Computed values

[hybrid DFT (HSE06)] monoclinic Ba2Mg4NiPt (Pm): theoretical bandgap = 0.00 eV